At the HSE06 on r2SCAN+rVV10 geometries level, polar orthorhombic (Pca21) HfO2 with La on 3.12% of the cation sites and F on 1.56% of the anion sites (stress-free, one quasi-random Hf31LaO63F cell, uniform polarization reversal with oxygen crossing the cation planes, through Pbcm) shows a calculated band gap (at the transition state) of 5.77 eV.
According to rev-vdW-DF2, the reaction Ir(Me-amd)* + H* → Ir* + HMe-amd* on Si-terminated IrSi(011) (axes b < a < c) (HMe-amd: N,N'-dimethylacetamidine, Me-amd: N,N'-dimethylacetamidinate) (remark: this method puts whole depositions too far uphill) has a reaction energy (each species adsorbed separately) of 0.59 eV.
At the ωB97X-D3(BJ) level, gaseous BH(OtBu)⁺ (singlet, cation of: (tert-butoxo)hydridoboron) shows a zero-point energy of 3.748 eV.
At the RPBE on r2SCAN geometries level, the γ-line for a rigid shift of 1/2[11$\bar{1}$] on the (112) plane of Ti-Al compound TiAl$_{3}$ (I4/mmm, no. 139) (between atomic planes 2.29 Å apart) (remark: not checked against measurements) shows a unstable stacking fault energy (relaxed only along the normal) of 1390 mJ/m².
At the PBEsol level, polar orthorhombic HfO$_{2}$ (space group 29) with cation-site In at 18.8% and compensating O vacancies on 4.69% of the O sublattice (stress-free, one quasi-random Hf26In6O61 cell, uniform polarization reversal with the polar and spacer layers swapping roles) (remark: not checked against measurements) shows a switching barrier of 49.2 meV per formula unit, an energy of the reversed state relative to the start, with the dopants left in place of 40.2 meV per formula unit and a spontaneous polarization (half the charge switched along c) of 42.6 μC/cm².
According to RPBE ΔSCF on r2SCAN+rVV10 geometries, a surface Cu atom (bonded to H and 8 Cu, and to Si of the adsorbate; 0.1 Å above the adsorbate-free surface's top heavy atom; Cu-Cu 2.45 to 2.68 Å, Cu-adsorbate Si 2.41 Å) beside reacted SiH4 (split into SiH2 (on Cu) and 2 × H (on Cu)) on bare Cu(100) slab (coverage 0.99 per nm²) (remark: its lab check passed, but had no case like this; other products may be lower) has a core-level Cu 2p3/2 binding energy (from the Fermi level, calibrated to one measured line) of 932.94 eV and a core-level Cu 2p3/2 binding-energy shift (relative to the substrate's own line) of 0.13 eV.
According to r2SCAN+rVV10, adsorbed NbCl$_{5}$ on an unsupported MoS$_{2}$ monolayer (coverage 0.72 per nm², intact) has a shortest nonbonded distance from adsorbate Nb to surface S of 3.82 Å and a largest change in Nb-Cl bond length on adsorption of 0.044 Å.
At the r2SCAN+rVV10 with PBEsol's Born charges and ε∞ level, perovskite CaZrO3 ((110) film at -2% biaxial strain, space group Pnma, pseudocubic axes a ≤ b, single domain at 0 K and fixed strain) (remark: not checked against measurements) shows a mean static permittivity of 30.8, a static permittivity normal to the film of 29.3, a static permittivity along a of 28.6, a static permittivity along b of 28.6 and a static permittivity along c of 35.1.
According to a mean-field microkinetic model on r2SCAN+rVV10//rev-vdW-DF2 (worse than guessing on published processes), thermal-mode ALD Mo on Mo(110) (precursor: MoCl$_{4}$, co-reactant: H$_{2}$O) (doses: 10 Pa for 2 s then 100 Pa for 10 s, with 5 s purges) (remark: this model missed its lab check; saturation is unsure, as dense layers rebuild the surface; no growth of Mo, with solid MoCl2 favoured; that may be false, as this functional puts deposition too far uphill) has a net Mo growth per cycle (100 °C) of 0.00 atoms/nm², a net Mo growth per cycle (200 °C) of 0.00 atoms/nm² and a net Mo growth per cycle (300 °C) of 0.00 atoms/nm².
According to r2SCAN+rVV10//rev-vdW-DF2, the reaction Co(EtCp)2* → Co(cyclo[C(CHCH3)CHCHCHCH])(EtCp)* + H* on Al/Co-terminated CoAl(110) (remark: this method puts whole depositions too far uphill; the slab's lower magnetic state isn't used) has a reaction energy (each species adsorbed separately) of -0.93 eV.
According to ωB97M-V//ωB97X-D3(BJ), the gas-phase dissociative ionization e⁻ + SiHMe(OEt)2 → SiH(OEt)2 + CH3⁺ + 2 e⁻ (remark: not checked against measurements) has a thermochemical threshold energy at 0 K of 13.86 eV.
According to r2SCAN + T-matrix, a W dopant on a Si site in zincblende SiC (charge +2) (remark: not checked against measurements; the defect's scattering is probably a little low; a weak resonance can come from the cell's size) has a resonant phonon-scattering frequency of 4.1 THz.